Relaxed structures from a DFT study of a kink in the A step (close-packed, with a square microfacet) on the (111) surface of Al (Fm-3m); unreconstructed, from the vicinal (659) surface with kinks 9.9 Å apart and terraces 9.4 Å wide

They can include metastable forms, forms that only their symmetry keeps from distorting, and reference structures, such as a clean host or a free molecule. Many lattices were held, and may come from another functional.

A slab (103 Al atoms), relaxed in PBEsol:
103
Lattice="10.2421 0 0 0.7879 9.3884 0 0 0 29.2" pbc="T T F"
Al 10.556 3.959 6.12
Al 7.861 4.565 6.241
Al 5.123 5.197 6.391
Al 2.351 5.8 6.527
Al 9.807 6.537 6.725
Al 7.08 7.156 6.869
Al 4.342 7.786 7.009
Al 1.598 8.42 7.157
Al 9.067 9.116 7.329
Al 5.517 0.364 7.501
Al 2.766 1.013 7.648
Al 10.258 1.684 7.678
Al 7.485 2.347 7.885
Al 4.733 2.999 8.057
Al 2.014 3.653 8.319
Al 9.456 4.372 8.597
Al 6.691 5.027 8.746
Al 3.933 5.678 8.898
Al 1.189 6.345 9.066
Al 8.679 7.019 9.247
Al 5.933 7.671 9.404
Al 3.173 8.319 9.552
Al 10.659 8.992 9.7
Al 7.102 0.271 9.872
Al 4.334 0.926 10.039
Al 1.558 1.582 10.171
Al 9.06 2.232 10.32
Al 6.31 2.899 10.501
Al 3.573 3.558 10.69
Al 0.818 4.223 10.878
Al 8.282 4.89 11.083
Al 5.521 5.557 11.242
Al 2.768 6.219 11.412
Al 10.258 6.892 11.582
Al 7.497 7.552 11.751
Al 4.737 8.213 11.906
Al 1.979 8.87 12.067
Al 8.674 0.143 12.232
Al 5.914 0.808 12.399
Al 3.147 1.468 12.56
Al 0.394 2.126 12.721
Al 7.885 2.78 12.884
Al 5.128 3.443 13.064
Al 2.373 4.098 13.241
Al 9.858 4.759 13.421
Al 7.097 5.424 13.6
Al 4.339 6.084 13.774
Al 1.584 6.749 13.943
Al 9.069 7.403 14.107
Al 6.306 8.068 14.276
Al 3.547 8.728 14.437
Al 0 0 14.6
Al 7.483 0.661 14.763
Al 4.724 1.321 14.924
Al 1.961 1.985 15.093
Al 9.446 2.64 15.257
Al 6.691 3.304 15.426
Al 3.933 3.965 15.6
Al 1.172 4.629 15.779
Al 8.657 5.291 15.959
Al 5.902 5.945 16.136
Al 3.145 6.608 16.316
Al 10.636 7.263 16.479
Al 7.883 7.92 16.64
Al 5.116 8.58 16.801
Al 2.356 9.245 16.968
Al 9.051 0.518 17.133
Al 6.293 1.175 17.294
Al 3.533 1.837 17.449
Al 0.772 2.497 17.618
Al 8.262 3.169 17.788
Al 5.509 3.831 17.958
Al 2.748 4.498 18.117
Al 10.212 5.165 18.322
Al 7.457 5.831 18.51
Al 4.72 6.489 18.699
Al 1.97 7.156 18.88
Al 9.472 7.806 19.029
Al 6.696 8.463 19.161
Al 3.928 9.117 19.328
Al 0.371 0.396 19.5
Al 7.857 1.069 19.648
Al 5.097 1.717 19.796
Al 2.351 2.37 19.953
Al 9.841 3.043 20.134
Al 7.097 3.71 20.302
Al 4.339 4.362 20.454
Al 1.574 5.017 20.603
Al 9.016 5.735 20.881
Al 6.297 6.389 21.143
Al 3.545 7.041 21.315
Al 0.772 7.704 21.522
Al 8.264 8.375 21.552
Al 5.513 9.024 21.699
Al 1.963 0.272 21.871
Al 9.432 0.968 22.043
Al 6.688 1.603 22.191
Al 3.95 2.233 22.331
Al 1.223 2.851 22.475
Al 8.679 3.589 22.673
Al 5.907 4.191 22.809
Al 3.169 4.824 22.959
Al 0.474 5.43 23.08

A slab (72 Al atoms), relaxed in PBEsol:
72
Lattice="10.2421 0 0 0.7879 9.3884 0 0 0 24" pbc="T T F"
Al 7.994 4.817 6.114
Al 5.305 5.434 6.24
Al 2.567 6.065 6.394
Al 10.039 6.66 6.54
Al 7.251 7.398 6.742
Al 4.521 8.026 6.886
Al 1.781 8.651 7.03
Al 9.276 9.286 7.176
Al 5.719 0.595 7.343
Al 2.955 1.239 7.51
Al 0.206 1.883 7.65
Al 7.698 2.553 7.682
Al 4.922 3.222 7.891
Al 2.17 3.87 8.066
Al 9.687 4.516 8.329
Al 6.892 5.239 8.603
Al 4.129 5.888 8.756
Al 1.374 6.536 8.914
Al 8.866 7.195 9.086
Al 6.109 7.873 9.267
Al 3.362 8.523 9.417
Al 10.85 9.181 9.568
Al 7.304 0.455 9.71
Al 4.53 1.128 9.888
Al 1.767 1.79 10.045
Al 9.229 2.442 10.175
Al 6.489 3.096 10.326
Al 3.735 3.762 10.513
Al 0.994 4.415 10.715
Al 8.485 5.084 10.903
Al 5.715 5.747 11.111
Al 2.96 6.405 11.266
Al 10.453 7.066 11.43
Al 7.693 7.729 11.596
Al 4.924 8.402 11.764
Al 2.171 9.06 11.92
Al 8.859 0.328 12.08
Al 6.106 0.986 12.236
Al 3.337 1.66 12.404
Al 0.577 2.322 12.57
Al 8.07 2.983 12.734
Al 5.315 3.642 12.889
Al 2.545 4.305 13.097
Al 10.036 4.973 13.285
Al 7.295 5.627 13.487
Al 4.541 6.292 13.674
Al 1.801 6.946 13.825
Al 9.263 7.598 13.955
Al 6.5 8.261 14.112
Al 3.726 8.934 14.29
Al 0.18 0.207 14.432
Al 7.668 0.865 14.583
Al 4.921 1.515 14.733
Al 2.164 2.194 14.914
Al 9.656 2.852 15.086
Al 6.901 3.501 15.244
Al 4.138 4.15 15.397
Al 1.343 4.873 15.671
Al 8.86 5.519 15.934
Al 6.108 6.166 16.109
Al 3.332 6.835 16.318
Al 10.824 7.505 16.35
Al 8.075 8.149 16.49
Al 5.311 8.794 16.657
Al 1.754 0.103 16.824
Al 9.249 0.737 16.97
Al 6.509 1.362 17.114
Al 3.779 1.99 17.258
Al 0.991 2.728 17.46
Al 8.463 3.324 17.606
Al 5.725 3.955 17.76
Al 3.036 4.571 17.886
